[LAK on r2SCAN geometries] amorphous multicomponent oxide with In, Ga and Zn cations in a mole ratio of 2:1:2, O atom (bonded to 1 Ga and 3 Zn; 3.26 Å from the defect) at an O vacancy (charge 0; the missing O was bonded to 1 In, 1 Ga and 1 Zn; nearest metals Ga at 1.6 Å, Zn at 1.6 Å, In at 2.0 Å, In at 3.5 Å and Ga at 3.6 Å) (remark: such values missed their lab check; a learned potential made the glass; the sign means little, as η is near 1): C_Q(¹⁷O) = 1.12 MHz
[ωB97M-V/SMD//B3LYP-D4] second transition state in the aqueous cleavage of the Si-O bond of SiH2(OSiH3)-OSiH3 (a cluster model of hydrogen silsesquioxane) by HF2⁻, 3 further explicit waters, etchant at 1 mol/L, associative path; at this point: Si-O breaks and H transfer: Wiberg bond index of the Si–O bond to the leaving group = 0.38, IAO charge on the central Si atom = 1.37 e, partial charge on the leaving oxygen from intrinsic atomic orbital analysis = -0.92 e